Calculated properties

TASK run on single oxygen vacancy with an added NH unit near the amorphous HfO2/amorphous In2O3 heterointerface, d_int = 5.4 Å (in a-HfO2, from interface #1) (remark: one site in one model; a metastable level in HSE06; the passivant doesn't stay bonded at the defect; includes a wider rearrangement of the stack; the same calculation in HSE06 missed its lab check) finished: (+4/+3) charge transition level above the VBM of amorphous In2O3 = 1.12 eV